First-principles data

r2SCAN meta-GGA gives the (211) face of bcc molybdenum carrying 4.1 Cl atoms/nm² annealed from a random as-deposited configuration (mean of 2 samples, 146 Å² surface cell) (remark: the samples are probably one ordered structure) a mean Mo-Cl nearest-neighbour distance for bonds between added atoms and the substrate of 2.46 Å.